- Pd$_{2}$CuAl in Pmmm, no. 47: HSEsol incompressibility 178 GPa
- BaSr$_{3}$Au$_{4}$Sn$_{2}$ in C2, no. 5: PET-MAD-S 1.6 (machine-learned potential) incompressibility 48 GPa
- Hg$_{2}$Zn$_{8}$S$_{2}$Te$_{5}$Se$_{3}$ in C2, no. 5: PET-MAD-S 1.6 (machine-learned potential) incompressibility 53 GPa
- HgZnSeTe in Pmn21: DFT-PBEsol incompressibility 50 GPa
- Co$_{2}$Sn$_{3}$ in P6$_{3}$/mmc, no. 194: SevenNet-l3i5 (machine-learned potential) incompressibility 104 GPa
- LaAsP in P2$_{1}$/c, no. 14: PET-MAD-S 1.6 (machine-learned potential) incompressibility 60 GPa
- Y$_{4}$RuIr$_{2}$ in R-3m, no. 166: DFT-PBEsol incompressibility 108 GPa
- ScAuGa in P-62m, no. 189: PET-OMat-S (machine-learned potential) incompressibility 100 GPa
- MnFeAu$_{8}$Zn$_{6}$ in I4/mmm, no. 139: MACE-MPA-0 (machine-learned potential) incompressibility 116 GPa
- GaAl$_{2}$P$_{2}$Sb in I-4m2, no. 119: DFT-PBEsol incompressibility 72 GPa
- Cs$_{2}$BiF$_{6}$ in P-3m1, no. 164: PET-MAD-S 1.6 (machine-learned potential) incompressibility 22 GPa
- Cd5Zn3S3Se5 in P3m1: DFT-PBEsol incompressibility 57 GPa
- BaEuCu$_{2}$Ga$_{4}$ in Amm2, no. 38: DFT (r2SCAN) incompressibility 55 GPa
- Ti$_{4}$CuSi$_{4}$ in C2/m, no. 12: MACE-MPA-0 (machine-learned potential) incompressibility 148 GPa
- Li$_{2}$HCl in R-3m, no. 166: PET-OMat-S+D3(BJ) (machine-learned potential) incompressibility 36 GPa
- K2SiP2 in Ibam: DFT (r2SCAN) incompressibility 27 GPa